Calculated properties

## CH$_3$CH$_2$C on Si/Ti-terminated Ti$_5$Si$_3$(0001)
rev-vdW-DF2 results
remark: the program warned about an electronic state
q$_{Bader}$(ads): -1.27 e
work function change upon adsorption at one adsorbate per 1.44 nm²: -0.30 eV
highest harmonic wavenumber of the adsorbate: 3028 cm⁻¹

## tetragonal TiSrO$_3$ (I4/mcm), Re dopant on a Ti site (Re$_{\mathrm{Ti}}$), charge +3, atom: Ti with 6 O at 1.92 to 2.00 Å, 5.5 Å from the defect
r²SCAN results
ground-state Bader charge of Ti: 2.31 e
Bader charge difference Δq of Ti (defective minus pristine crystal): 0.02 e